Calculated properties

When monoclinic AlCu7 (P2/m) is calculated with DFT-PBEsol, the average distance from the Al site to its 12 nearest neighbors is 2.562 Å.